Compound & Symmetry & System & Theory & Four-phonon scattering rate normalized to the total rate for heat-carrying phonons at 600 K (BTE at the HSE06 level) [%] & Phonon mean free path at 50% cumulative lattice thermal conductivity at 600 K (BTE, HSE06) [nm] \\
\hline
rhombohedral perovskite LaCrO₃ & - & temperature: 600 & HSE06 & 28.8 & 1.1 \\
tetragonal MgV$_{2}$O$_{4}$ & I4$_{1}$/a, No. 88 & temperature: 600 & HSE06 & 6.6 & 46.3 \\